According to r2SCAN+rVV10, the reaction Ga-N-H* + SiH2I2 → Ga-N-SiH2I* + HI (next cycle's ligand exchange; following N-H* + GaMe3 → N-GaMe2* + CH4 and then N-GaMe2* + NH3 → N-GaMe(NH2)* + CH4 and then N-GaMe(NH2)* + NH3 → N-Ga(NH2)2* + CH4; the grafted Ga is bonded to one N and one NH2 of the surface) on β-Si3N4(0001) terminated with 6.0 NH2 and 6.0 NH groups per nm² (cell area 1.50 nm²) has a post-reaction bond distance R(Si-N) of the newly formed bond of 1.68 Å.